DFT results

We ran HSE06+D3(BJ) on a neutral Hf self-interstitial in hafnium titanium tin sulfide HfTi2SnS8 (P2/m) (supercell size: 24 atoms, reference: pure elements) (remark: doubtful: it includes the strain energy of another functional's geometry) and found that its defect formation energy is -3.0 eV.
We ran HSE06 on a neutral Si vacancy (site 1 of 3) in Sr2Pt3PdSi4 (P-4m2) (30-atom cell, from the pure elements) (remark: doubtful: it includes the strain energy of another functional's geometry) and found that its defect formation energy is 1.5 eV.
When the neutral Mo vacancy (site 5 of 5) in W-Mo compound WMo11 (Immm) (in the tungsten-rich limit, using a cell of 24 atoms) is calculated with TPSS (remark: doubtful: it includes the strain energy of another functional's geometry), the defect formation energy is 3.6 eV.
We ran PBEsol on a neutral S vacancy (site 3 of 3) in Zn8S3Te5 (Pm) (32-atom cell, from the pure elements) and found that its defect formation energy is 3.5 eV.
When the neutral K vacancy (site 3 of 3) in rubidium potassium silver antimonide RbK3Ag2Sb2 (Pm) (supercell size: 32 atoms, reference: pure elements) is calculated with SevenNet-0 (machine-learned potential), the defect formation energy is 1.0 eV.
When a neutral P self-interstitial in Al2In2N3P (Pm) (supercell size: 32 atoms, reference: pure elements) is calculated with r2SCAN+SOC (remark: doubtful: it includes the strain energy of another functional's geometry), the defect formation energy is 2.9 eV.
We ran r2SCAN on the neutral Sn vacancy in magnesium cadmium tin oxide Mg3CdSn2O8 (C2/m) (supercell size: 28 atoms, reference: pure elements) and found that its defect formation energy is 10.5 eV.
When neutral Mo on the vanadium site in Ta-V-Mo compound Ta2V3Mo (R-3m) (supercell size: 24 atoms, reference: pure elements) is calculated with r2SCAN-L (remark: doubtful: it includes the strain energy of another functional's geometry), the defect formation energy is 0.1 eV.
When the neutral Sb vacancy (site 1 of 2) in scandium monoantimonide (ScSb) (P63/mmc) (in the antimony-rich limit, using a cell of 32 atoms) is calculated with r2SCAN+SOC (remark: doubtful: it includes the strain energy of another functional's geometry), the defect formation energy is 3.5 eV.
We ran LDA on neutral Nb on the Cr site in Nb-Cr-Al compound Nb2Cr3Al (R-3m) (supercell size: 24 atoms, reference: pure elements) (remark: doubtful: it includes the strain energy of another functional's geometry) and found that its defect formation energy is 0.3 eV.
We ran r2SCAN+D3(BJ) on the neutral O vacancy (site 1 of 3) in CuSr2P2O8 (C2/m) (supercell size: 26 atoms, reference: pure elements) (remark: not the ground state; doubtful: it includes the strain energy of another functional's geometry) and found that its defect formation energy is 4.9 eV.
We ran r2SCAN+rVV10 on neutral Si on the Sn site (site 5 of 5) in Sn5Ge3Si4 (Pm) (supercell size: 24 atoms, reference: pure elements) and found that its defect formation energy is 0.0 eV.